Simulation summary

| compound | symmetry | theory | result |
|---|---|---|---|
| K2MgZrMo4O16 | C2/m | r²SCAN | field gradient Vzz (K) -2.54 ×10²¹ V/m²; field gradient's asymmetry (K) 0.06; quadrupole coupling size (K) 3.70 MHz; highest NQR line (K) 1.85 MHz; field gradient Vzz (Mg) 0.64 ×10²¹ V/m²; field gradient's asymmetry (Mg) 0.04 |
| CaAg2PuCl8 | P2/m | r2SCAN+U | field gradient Vzz (Ag) 4.40 ×10²¹ V/m²; field gradient's asymmetry (Ag) 0.20; field gradient Vzz (Ca) -2.79 ×10²¹ V/m²; field gradient's asymmetry (Ca) 0.58; quadrupole coupling size (Ca) 2.75 MHz; highest NQR line (Ca) 0.568 MHz |
| BaTeS3 | Pnma | r2SCAN+rVV10 | field gradient Vzz (Ba) -2.72 ×10²¹ V/m²; field gradient's asymmetry (Ba) 0.02; quadrupole coupling size (Ba) 15.5 MHz; highest NQR line (Ba) 7.75 MHz; field gradient Vzz (Te) -34.9 ×10²¹ V/m²; field gradient's asymmetry (Te) 0.05 |
| C14H8N2S2 | P21/c | r2SCAN+rVV10 | field gradient Vzz (N) -7.71 ×10²¹ V/m²; field gradient's asymmetry (N) 0.04; quadrupole coupling size (N) 3.81 MHz; highest NQR line (N) 2.90 MHz; field gradient Vzz (S) 16.6 ×10²¹ V/m²; field gradient's asymmetry (S) 0.71 |
| RaAl2As2O7 | R32 | r²SCAN | field gradient Vzz (Ra) 6.90 ×10²¹ V/m²; field gradient's asymmetry (Ra) 0.00; field gradient Vzz (Al) -1.65 ×10²¹ V/m²; field gradient's asymmetry (Al) 0.00; quadrupole coupling size (Al) 5.83 MHz; highest NQR line (Al) 1.75 MHz |
| La2PtZnIn | P21/m | r²SCAN | field gradient Vzz (Zn) -3.83 ×10²¹ V/m²; field gradient's asymmetry (Zn) 0.51; quadrupole coupling size (Zn) 11.3 MHz; highest NQR line (Zn) 3.24 MHz; field gradient Vzz (In) 2.91 ×10²¹ V/m²; field gradient's asymmetry (In) 0.28 |
| BaSr2GaO | P4/mmm | r2SCAN+rVV10 | field gradient Vzz (Ba) -9.17 ×10²¹ V/m²; field gradient's asymmetry (Ba) 0.47; quadrupole coupling size (Ba) 52.4 MHz; highest NQR line (Ba) 27.1 MHz; field gradient Vzz (Sr) -10.2 ×10²¹ V/m²; field gradient's asymmetry (Sr) 0.08 |
| Na3In3RuO8 | R-3m | r²SCAN | field gradient Vzz (Na) -0.69 ×10²¹ V/m²; field gradient's asymmetry (Na) 0.13; quadrupole coupling size (Na) 1.74 MHz; highest NQR line (Na) 0.872 MHz; field gradient Vzz (In) 9.46 ×10²¹ V/m²; field gradient's asymmetry (In) 0.19 |
| Sr2CaInN | P4/mmm | r2SCAN+rVV10 | field gradient Vzz (N) -0.66 ×10²¹ V/m²; field gradient's asymmetry (N) 0.00; quadrupole coupling size (N) 0.328 MHz; highest NQR line (N) 0.246 MHz |
| Mo4Mn2Al3C3 | C2/c | r²SCAN | field gradient Vzz (Mn) 1.57 ×10²¹ V/m²; field gradient's asymmetry (Mn) 0.14; quadrupole coupling size (Mn) 12.5 MHz; highest NQR line (Mn) 3.74 MHz |
| FrMgP | P4/nmm | r2SCAN+rVV10 | field gradient Vzz (P) 0.36 ×10²¹ V/m²; field gradient's asymmetry (P) 0.00 |
| K3CuTe2 | R-3c | r2SCAN+rVV10 | field gradient Vzz (K) 1.37 ×10²¹ V/m²; field gradient's asymmetry (K) 0.27; quadrupole coupling size (K) 2.00 MHz; highest NQR line (K) 1.01 MHz; field gradient Vzz (Cu) -8.74 ×10²¹ V/m²; field gradient's asymmetry (Cu) 0.00 |
| SrMg3TiN4 | I41/a | r²SCAN | field gradient Vzz (Sr) 5.03 ×10²¹ V/m²; field gradient's asymmetry (Sr) 0.35; quadrupole coupling size (Sr) 37.1 MHz; highest NQR line (Sr) 6.12 MHz; field gradient Vzz (Ti) 4.80 ×10²¹ V/m²; field gradient's asymmetry (Ti) 0.65 |
| YNi4P2 | P42/mnm | r²SCAN | field gradient Vzz (Y) -3.61 ×10²¹ V/m²; field gradient's asymmetry (Y) 0.16; field gradient Vzz (Ni) -1.60 ×10²¹ V/m²; field gradient's asymmetry (Ni) 0.26; quadrupole coupling size (Ni) 6.27 MHz; highest NQR line (Ni) 3.17 MHz |
| Ba2Pd3AuGa4 | P-4m2 | r²SCAN | field gradient Vzz (Ba) 1.15 ×10²¹ V/m²; field gradient's asymmetry (Ba) 0.74; quadrupole coupling size (Ba) 6.58 MHz; highest NQR line (Ba) 3.57 MHz |
| LaPd2Zn4 | P42/mnm | r²SCAN | field gradient Vzz (La) -8.74 ×10²¹ V/m²; field gradient's asymmetry (La) 0.08; quadrupole coupling size (La) 43.5 MHz; highest NQR line (La) 9.32 MHz; field gradient Vzz (Pd) 15.6 ×10²¹ V/m²; field gradient's asymmetry (Pd) 0.08 |
| La7Bi3N2 | I4/mmm | r2SCAN+rVV10 | field gradient Vzz (N) 0.23 ×10²¹ V/m²; field gradient's asymmetry (N) 0.00; quadrupole coupling size (N) 0.112 MHz; highest NQR line (N) 0.084 MHz |
| Mn2Pt8P | P4/mmm | r²SCAN | field gradient Vzz (Mn) 0.06 ×10²¹ V/m²; field gradient's asymmetry (Mn) 0.00; quadrupole coupling size (Mn) 0.459 MHz; highest NQR line (Mn) 0.138 MHz; field gradient Vzz (P) 1.38 ×10²¹ V/m²; field gradient's asymmetry (P) 0.00 |
| Ba3Au4Al4 | I-43m | r²SCAN | field gradient Vzz (Ba) -13.2 ×10²¹ V/m²; field gradient's asymmetry (Ba) 0.00; quadrupole coupling size (Ba) 75.6 MHz; highest NQR line (Ba) 37.8 MHz; field gradient Vzz (Al) -0.57 ×10²¹ V/m²; field gradient's asymmetry (Al) 0.00 |
| GdAsS | Pnma | r²SCAN | field gradient Vzz (Gd) 3.75 ×10²¹ V/m²; field gradient's asymmetry (Gd) 0.46; quadrupole coupling size (Gd) 115 MHz; highest NQR line (Gd) 59.5 MHz; field gradient Vzz (As) -30.2 ×10²¹ V/m²; field gradient's asymmetry (As) 0.22 |
| La3MgGa2 | P4/mmm | r²SCAN | field gradient Vzz (Mg) 0.70 ×10²¹ V/m²; field gradient's asymmetry (Mg) 0.00; quadrupole coupling size (Mg) 3.34 MHz; highest NQR line (Mg) 1.00 MHz; field gradient Vzz (Ga) -2.94 ×10²¹ V/m²; field gradient's asymmetry (Ga) 0.00 |
| Ra2EuUO6 | P21/c | r²SCAN | field gradient Vzz (Ra) -10.5 ×10²¹ V/m²; field gradient's asymmetry (Ra) 0.63 |
| Ni3RhSe6 | R3 | r²SCAN | field gradient Vzz (Rh) 0.19 ×10²¹ V/m²; field gradient's asymmetry (Rh) 0.00 |
| La8CoRh2Ir | P2/m | r²SCAN | field gradient Vzz (Co) -5.68 ×10²¹ V/m²; field gradient's asymmetry (Co) 0.31; quadrupole coupling size (Co) 57.7 MHz; highest NQR line (Co) 12.2 MHz; field gradient Vzz (Rh) -7.58 ×10²¹ V/m²; field gradient's asymmetry (Rh) 0.66 |